Computed values

compound & symmetry & case & method & remark & result & measured \\
\hline
(101) La$_{2}$Ca$_{4}$As$_{3}$O$_{2}$ surface & I4/mmm, #139 & film thickness 13.3 Å & r²SCAN & - & WF 2.28 eV & - \\
GaAl3B4N8 & Cm & C substituting for N (site 3 of 8), 1 in 16 & HSE06 & doubtful: it includes the strain energy of another functional's geometry & energy of substitution 5.03 eV & - \\
Pt$_{2}$TaS$_{2}$Se$_{4}$ & P3m1, #156 & neutral Ta-on-Pt antisite defect (next to 3 S and 3 Se), 36-atom host supercell & LDA & - & density of states N(E) averaged over approximately E$_{F}$ ± 0.4 eV 0.388 states/eV per atom & - \\
In$_{2}$CdS$_{2}$Se$_{2}$ & C2, #5 & Al at the In position (site 1 of 2), site fraction 1/10 & HISS & - & calculated largest energy gap near the Fermi level 2.622 eV; calculated gap between the highest occupied and lowest unoccupied levels 2.622 eV & undoped In2CdS2Se2 (phase not stated): band gap 1.95 eV (298 K) \\